Simulation summary

At the PBEsol level, InGaSbBi (R3m) (-1.5% biaxial strain in the (10-10) plane) shows a V/N of 32.6 A^3/atom.

According to PBEsol, Si$_{3}$GeO$_{8}$ (R$\bar{3}$) has a V/N of 7.7 A^3/atom.

According to PBE, ZrWB$_{4}$ (P$\bar{6}$m2) has a V/N of 10.1 A^3/atom.

According to SevenNet-l3i5 (machine-learned potential), CaMnSe$_{3}$ (I4/m) ((110) plane strained biaxially by +0.75%) (remark: not the ground state; doubtful: it relaxed to a cell whose proportions differ from the given one's by over 8%) has a V/N of 22.9 A^3/atom.